Calculated properties

Task: estimate the LDA result for Ag2 F4 Pd1 (P2_1/c, no. 14).
Answer: calculated min. direct gap 0.849 eV